DFT results

According to DFT-r2SCAN, orthorhombic Ac4Be3O9 in #38 has a calculated density of 7.11 g/cm^3 and a crystal binding energy relative to isolated atoms of 6.47 eV per atom. According to r²SCAN+rVV10, ZnIn2SiP4 in I-4 has a calculated density of 4.25 g/cm^3, an energy above the lowest-energy combination of other phases of 16 meV/atom and a crystal binding energy relative to isolated atoms of 3.61 eV per atom. At the r²SCAN+rVV10 level, TlTaF8 in Cmmm shows a calculated density of 6.43 g/cm^3, an energy above the lowest-energy combination of other phases of 35 meV/atom and a crystal binding energy relative to isolated atoms of 4.66 eV per atom. According to r²SCAN+rVV10, hexagonal Ce6RuTe2 in #189 has a calculated density of 7.93 g/cm^3, an energy above the lowest-energy combination of other phases of 61 meV/atom, a crystal binding energy relative to isolated atoms of 4.99 eV per atom and a N(E_F) of 1.35 per eV per atom.